Within r2SCAN+rVV10, Bi₃SnPd₄Ba₂ (P4̄m2) is found to have a Bader volume averaged over Ba sites of 26.8 Å^3, a Bader volume averaged over Pd sites of 23.2 Å^3, a Bader volume averaged over Sn sites of 25.0 Å^3 and a Bader volume averaged over Bi sites of 27.9 Å^3. Within r2SCAN+rVV10, PtNa₂Br₄ (I4/mmm) is found to have a Bader volume averaged over Na sites of 10.3 Å^3, a Bader volume averaged over Pt sites of 27.4 Å^3 and a Bader volume averaged over Br sites of 35.9 Å^3. Within r2SCAN, SnKCs₂F₈ (P2/m) is found to have a Bader volume averaged over Cs sites of 35.3 Å^3, a Bader volume averaged over K sites of 21.0 Å^3, a Bader volume averaged over Sn sites of 9.4 Å^3 and a Bader volume averaged over F sites of 17.1 Å^3. Within r2SCAN, Sn₃Pt₄Sr₂Si (P4̄m2) is found to have a Bader volume averaged over Sr sites of 18.7 Å^3, a Bader volume averaged over Pt sites of 26.4 Å^3, a Bader volume averaged over Sn sites of 20.4 Å^3 and a Bader volume averaged over Si sites of 17.1 Å^3.